Simulation summary

When crystalline MoTaC2 in contact with a-ZrO2, interfacial oxygen 4.5 nm⁻² is calculated with DFT-r2SCAN (remark: a learned potential made the glass; this method failed its lab check), the metal gate effective work function is 3.942 eV.
We ran HSE06 + SOC on the ZnSe–Mg0.9375Hg0.0625S heterointerface, coherently strained to (001)-oriented GaAs and found that its conduction band offset Ec(Hg0.0625Mg0.9375S) − Ec(ZnSe) is 0.149 eV, its valence band offset Ev(ZnSe) − Ev(Hg0.0625Mg0.9375S) is 1.341 eV, its calculated Eg(ZnSe) is 2.318 eV and its calculated Eg(Hg0.0625Mg0.9375S) is 3.809 eV.
When I4/mcm Ta2Si(112) on Cmcm CsCuO(110) is calculated with r2SCAN+rVV10 with HSE06 band edges (remark: this method failed a lab check: a barrier's change between two metals on one substrate), the Ec − EF at the interface is 1.22 eV and the EF − Ev at the interface is 0.96 eV.
When cubic Y2O3(110) with a polar orthorhombic ZrO2(110) overlayer is calculated with r2SCAN+rVV10, the work of interfacial separation is 3.02 J/m2, the minimum distance across the interface d_min is 2.08 Å and the potential step due to the interface dipole is 1.38 eV.